Calculated properties

| Compound | Case | Method | Quadrupole coupling eQVzz/h of ⁶⁷Zn [MHz] | Net spin on the atom (in its Voronoi cell) [electrons] |
|---|---|---|---|---|
| wurtzite zinc oxide | silver-tin pair (Ag_Zn–Sn_Zn), charge +2, spin 1/2, about C1 symmetry, nucleus: Zn with 4 O at 1.96 to 1.98 Å, 3.44 Å from the atom with the most spin | PBEsol on HSE06 geometries | 2.24 | 0.009 |